Simulation summary

| crystal | symmetry | case | functional | result |
|---|---|---|---|---|
| SnPbS₂ | P-3m1 | - | DFT-PBEsol | volume 25 Å³/atom |
| Rb₃TlCl₄ | I4/mmm | +3% equibiaxial strain in (100), other strain components zero | r²SCAN+SOC | energy relative to the unstrained cell 8.405 meV/atom; mean in-plane stress, positive in tension 1.155 GPa |